Q: What does r2SCAN meta-GGA give for As at the O position in zincite (zinc monoxide) (overall spin moment 1 μB when the defect charge is +2, 2 μB when it is +1, metastable arrangement when it is +2) (remark: one charge is never the lowest (negative U); one charge would lose its carrier to a band; such values missed their lab check)?
A: The energy of the effective phonon mode at charge +2, 1D configuration coordinate for the +2/+1 transition is 17 meV, the relaxation energy in charge state +1, from the equilibrium geometry of charge state +2 is 0.43 eV, the S (q = +1, from the q = +2 geometry) is 14, the energy of the effective phonon mode at charge +1, 1D configuration coordinate for the +2/+1 transition is 21 meV and the photoluminescence linewidth at 0 K for recombination of a conduction-band electron with the defect in charge state +2 is 0.32 eV.

Q: What does RPBE//r2SCAN+rVV10 give for the etch reaction LaCl3(s) + 2 CF3COOH(g) → LaCl(CF3COO)2(g) + 2 HCl(g) of bulk LaCl3 crystal (space group P63/m) (remark: only r2SCAN+rVV10 has a lab check's verdict)?
A: The overall reaction energy per atom removed is 1.28 eV.

Task: estimate the r2SCAN meta-GGA result for a Ga atom (bonded to 4 O at 1.84 to 1.91 Å) (the lower in coupling of 2 such) in amorphous oxide with a metal composition of In:Ga:Zn = 1:2:1 (sample 6, generated by quenching, no defect introduced) (remark: such values missed their lab check; a learned potential made the glass).
Answer: ⁷¹Ga quadrupolar coupling constant C_Q 24.3 MHz and electric field gradient asymmetry parameter 0.36

Q: What does PBEsol on HSE06 geometries give for Ca on Ga's site next to Sc on Ga's site in wurtzite GaN (space group P63mc) (charge +1, spin 1, about Cs symmetry, nucleus: Ga with 4 N at 1.93 to 1.95 Å, 4.66 Å from the atom with the most spin, mean of 2 alike) (remark: the sign means little, as η is near 1)?
A: The nuclear quadrupole coupling constant (NQCC) of gallium-69 is 2.62 MHz.

Q: What does r2SCAN molecular dynamics give for the recoil ejection of SiH3 from the surface of fully H-terminated Si(110) surface dosed with a further 3.2 H atoms per nm² (COM kick to SiH3 along the outward normal, E_recoil = 4.1 eV, 1 Si-Si bond to slab, group's Si at depth 0.91 Å from topmost atom, A_cell = 1.25 nm², T = 0 K, one run)?
A: The spin magnetic moment within the atom-centered spheres of the SiH3 at 11.77 fs into the trajectory is 0.00 Bohr magnetons, the spin magnetic moment within the atom-centered spheres of the SiH3 at 22.05 fs into the trajectory is 0.00 Bohr magnetons, the spin magnetic moment within the atom-centered spheres of the SiH3 at 37.46 fs into the trajectory is 0.00 Bohr magnetons, the spin magnetic moment within the atom-centered spheres of the SiH3 at 55.54 fs into the trajectory is 0.00 Bohr magnetons and the spin magnetic moment within the atom-centered spheres of the SiH3 at 79.74 fs into the trajectory is 0.25 Bohr magnetons.

Task: estimate the r2SCAN+rVV10 result for a 5-atom Re cluster on bare β-Si3N4(0001) (unreacted with the surface) (remark: this method missed its lab check; the surface is metastable, as it has a lower form; the flat form isn't level).
Answer: heaped or upright minus flat-lying energy difference 0.13 eV

Task: estimate the HSE06 hybrid DFT result for C at the O position complexed with Ti at the Hf position in m-hafnium(IV) oxide (charge +1, spin 1/2, on the O site with 3 Hf at a mean 2.08 Å, about C1 symmetry, nucleus: O with 2 Hf at 2.01 to 2.02 Å and 1 Ti at 2.23 Å, 2.59 Å from the atom with the most spin) (remark: this charge is never the stable one).
Answer: oxygen-17 hyperfine interaction tensor eigenvalue closest to zero -4.39 MHz, intermediate-magnitude principal value of the ¹⁷O hyperfine tensor -4.74 MHz, ¹⁷O principal hyperfine coupling constant (largest in magnitude) -21.6 MHz and core-polarization contribution to the ¹⁷O isotropic hyperfine coupling constant 4.36 MHz

Task: estimate the r2SCAN meta-GGA result for an O atom (bonded to 2 In and 1 Ga; 3.21 Å from the defect) at an O vacancy (charge +2; the missing O was bonded to 1 In and 2 Ga; nearest metals Ga at 2.1 Å, In at 2.2 Å, Ga at 2.6 Å, Ga at 2.8 Å and In at 3.6 Å) in amorphous In-Ga oxide (In:Ga = 2:1) (remark: not checked against measurements; a learned potential made the glass; includes a lasting rearrangement of the glass; without the cell's charged background, about 0.2 eV higher per unit of positive charge; with the core hole its sign may differ).
Answer: initial-state chemical shift of the O 1s binding energy from its mean in the defect-free film -0.56 eV and ΔE_B(O 1s, initial state) with respect to the same site in the defect-free cell 0.00 eV

Q: What does HSE06 on r2SCAN geometries give for a Zn atom (bonded to 4 O; 2.94 Å from the defect) at an O vacancy with one H 4.2 Å away (charge -1; as H on metal; the missing O was bonded to 4 Zn; the metals nearest to the vacant site are Zn at 1.5 Å, Zn at 1.7 Å, In at 2.1 Å, Zn at 2.7 Å and Zn at 3.3 Å) in amorphous In-Ga-Zn oxide (In:Ga:Zn = 1:1:4) (remark: such values missed their lab check; a learned potential made the glass; it may ionize in a larger cell; metals trap two of the electrons, and in HSE06 such forms are almost never as stable as charge +1)?
A: The C_Q (e²qQ/h) of ⁶⁷Zn is -15.1 MHz.

Task: estimate the LAK + Landauer transport result for the Σ11 (7 7 10)/(1 1 14)[1-10] asymmetric tilt grain boundary in bcc W (remark: the same calculation in r2SCAN missed its lab check).
Answer: Sharvin-corrected specific resistance 2.09 fΩ m², mean probability of electron backscattering into the (7 7 10) grain for incidence from that grain 60.0 %, mean probability of electron backscattering into the (1 1 14) grain for incidence from that grain 62.4 % and conductance per area from the Landauer formula 0.2932 ×10¹⁵ S/m²

Task: estimate the HSE06-D3(BJ)//r2SCAN+rVV10 result for the etch step (*Ge)GeBr3 + HF(g) + H2O(g) → *GeH + GeBr3F(g) + H2O(g) (HF breaking the last Ge-Ge back bond, with H2O as the proton's relay) on H-Ge(111) surface with each top Ge atom singly terminated (computational cell spanning 1.25 nm² in the surface plane) (remark: not checked against measurements).
Answer: co-adsorption energy of the two reactant molecules (negative if bound) -0.78 eV, ΔE_rxn with reactants and products at infinite separation 0.94 eV, reaction energy before product desorption (relative to isolated reactants) 0.29 eV and energy required to desorb both gaseous products 0.66 eV

Task: estimate the HSE06 on r2SCAN+rVV10 geometries result for a bilayer of GaSe-type Ga2SeTe (Se-Ga-Ga-Te from the bottom) on SnSe2 in AbC BaaB stacking (stacking order: bottom → top, anions: uppercase, in-plane lattices: strained to match) (remark: not checked against measurements).
Answer: calculated energy band gap 0.5 eV

Q: What does DFT-LDA give for the ZrSSe-on-GaSe bilayer, AbbA BaC stacked, with the ZrSSe layer ordered Se-Zr-S upward (stacking order: bottom → top, anions: uppercase, in-plane lattices: strained to match) (remark: not checked against measurements)?
A: The VBM energy with the top-side vacuum level set to zero is -5.838 eV and the conduction band minimum relative to the top vacuum level is -5.370 eV.

Task: estimate the HISS result for C at the B position in zincblende boron nitride (net magnetization 0 μB (q = +1), 1 μB (q = 0)) (remark: one charge is never the lowest (negative U); this method missed its lab check).
Answer: transition level ε(+/0) measured from the VBM 5.77 eV and transition level ε(+/0) measured down from the CBM 0.88 eV

Q: What does ωB97M-V/SMD//B3LYP-D4 give for the aqueous cleavage of the Sc-N bond of ScF2(H2O)-NHSc(OH)2(H2O) (a cluster model of ScN) by H2O2 (keeping its O-O bond) (3 further explicit waters, etchant at 1 mol/L, a path on which the metal first binds the new group) (remark: this method missed its lab check; includes the metal's uptake of water; the metal may hold too few waters; forms with a further bridge, which can be much lower, were left out)?
A: The E_el(reactant complex) − E_el(separated reactants) is -160.1 kJ/mol, the electronic energy of the first transition state (Sc–O bond formation with hydrogen transfer) with respect to the isolated reactants is -128.7 kJ/mol, the ΔE_elec (separated reactants → INT, bond intact, new metal-bound group other than H2O) is -171.0 kJ/mol, the electronic energy of TS2 (Sc-N bond cleavage and H transfer) relative to the separated reactants is -112.6 kJ/mol and the ΔE_elec of the product complex vs. separated reactants is -218.6 kJ/mol.

Q: What does r2SCAN+rVV10 give for S at the coincidence interface of Cu(111) with two sheets of 2H-MoS2 (1 solute per 1.04 nm², 19:12 surface unit cell match, twist angle 6.6°, MoS2 strain -0.2% and -0.2%) (remark: the same calculation in r2SCAN missed its lab check; an idealized interface, with no sites tried inside the MoS2)?
A: The Rice-Wang change in work of separation per solute atom, solute on the Cu fracture surface (negative if embrittling) is -1.18 eV and the W_sep(segregated) − W_sep(clean), solute on the Cu free surface is -0.18 J m-2.